DFT results

Ru(C2H4)(ads) → Ru(ads) + C2H4(ads) on Ru(0001) by optB88-vdW//rev-vdW-DF2 (remark: this method puts whole depositions too far uphill) -> ΔE_rxn (species adsorbed separately) -0.02 eV
decomposition of surface-bound MoO2Cl to surface-bound MoOCl and oxygen adatom on Mo(110) by RPBE//rev-vdW-DF2 (remark: this method puts whole depositions too far uphill) -> ΔE_rxn (species adsorbed separately) -0.70 eV
methylated a-SiO2 slab modeling SiOCH, bearing 2.8 Si-CH3 groups and 1.4 OH groups per nm², reaction O-H* + APTES → O-Si(OEt)2(C3H8N)* + EtOH (APTES = (3-aminopropyl)triethoxysilane), in-plane cell area 1.45 nm² by ωB97M-V//r2SCAN+rVV10 (remark: not checked against measurements; one patch of a glass that a learned potential made; the slab may have a lower form) -> E(adsorbed products) − E(separated reactants) -1.15 eV, reaction energy between isolated reactants and isolated products -0.60 eV, reaction energy from the separated reactants to the separated products, with the surface annealed -0.91 eV, ΔE_des (gaseous product) 0.55 eV